Calculations on Al<sub>2</sub>BAs<sub>3</sub> (space group P3m1) (at p = 4.5 GPa) with HSE06 yield a theoretical VBM–CBM gap of 1.4 eV.